DFT (r2SCAN) gives Mg3Ag12Al (space group P4/mmm) a L* of 91, an a* (CIELAB colour) of 9, a CIELAB b* (+ yellow, − blue) of 20 and a C*<sub>ab</sub> of 22.
DFT (r2SCAN) predicts that Hf<sub>4</sub>AgS<sub>8</sub> (space group R-3m, #166) has a 4d-projected local density of states at the Fermi level per eV per silver atom of 0.036, a 5d-projected local density of states at the Fermi level per eV per hafnium atom of 0.85 and a 3p-projected local density of states at the Fermi level per eV per sulfur atom of 0.10.
r2SCAN+rVV10 shifted to the HSE06 gap gives CaSe<sub>2</sub> (space group Pa-3, #205) a threshold energy for direct absorption of 10 per micrometer of 3.28 eV, an α<sub>direct</sub> at λ = 589 nm of 0.00 per μm and a theoretical maximum power conversion efficiency of a 0.5 μm thick solar cell from direct absorption of 3.0 %.
r2SCAN+U predicts that UPb<sub>2</sub>RbBr<sub>8</sub> (space group P2/m, #10) has a m<sub>e</sub>* of 0.80 m_0.